Relaxed structures from a DFT study of a free-standing (01-11) film of 6 cation layers cut from hexagonal (P-3m1) La2O3; indexed on a 3.9 × 3.9 × 6.1 Å cell, at +2% biaxial strain, bare

They can include metastable forms, forms that only their symmetry keeps from distorting, and reference structures, such as a clean host or a free molecule. Many lattices were held, and may come from another functional. Learned potentials proposed many of the starting structures, and made any amorphous part.

A bulk crystal (La2O3), relaxed in r2SCAN+rVV10 with the lattice of the film's plane held:
{"group": "C2/m", "cell": {"a": 6.685, "b": 4.006, "c": 6.162, "beta": 91.86}, "sites": [["La", "4i", 0.1743, 0.5, 0.753], ["O", "2a", 0, 0, 0], ["O", "4i", 0.1684, 0.5, 0.3544]]}

A film (12 La and 18 O atoms), relaxed in r2SCAN+rVV10:
30
Lattice="4.006 0 0 2.003 7.1047 0 0 0 30.1" pbc="T T F"
O 4.001 6.918 6.99
La 4 0.876 7.541
O 2.001 3.042 7.989
La 4.001 4.808 8.126
O 1.998 5.932 8.725
O 4.002 1.454 9.789
La 1.999 2.606 10.376
O 4.002 4.558 10.598
La 1.999 6.452 11.005
O 1.999 0.446 11.621
O 2 3.228 12.691
La 4.002 4.312 13.315
O 1.999 6.23 13.638
La 2 1.055 13.893
O 4.003 2.179 14.488
O 4.003 4.838 15.612
La 2 5.961 16.207
O 2 0.787 16.461
La 4.004 2.705 16.785
O 2.001 3.788 17.409
O 2 6.57 18.479
La 2 0.565 19.095
O 4.008 2.458 19.502
La 2 4.411 19.724
O 4.002 5.564 20.31
O 2.006 1.085 21.375
La 4.012 2.208 21.974
O 1.98 3.976 22.111
La 4.015 6.14 22.558
O 4.011 0.098 23.11
